| formula | space group | functional | g(E_F) [per eV per atom] |
|---|---|---|---|
| La₁₂Ni₅Bi | No. 71 | DFT (r2SCAN) | 0.91 |
| Sr₃Al₃Si₂ | No. 63 | DFT (r2SCAN) | 0.35 |
| Ni₉SiSb₂ | No. 123 | DFT (r2SCAN) | 0.64 |
| ScAgGa₄ | No. 71 | DFT (r2SCAN) | 0.32 |